Compound  Space group  Theory  Result
Hf2BiH  P4/nmm  r2SCAN+rVV10  formation energy per atom -0.30 eV atom⁻¹
tetragonal HfTaN  P4/nmm, #129  DFT (r2SCAN)  ρ_calc 14.69 g/cm3; energy relative to competing phases 48 meV/atom; cohesive energy (E_coh) 7.60 eV atom⁻¹; density of states at the Fermi level 0.44 per eV per atom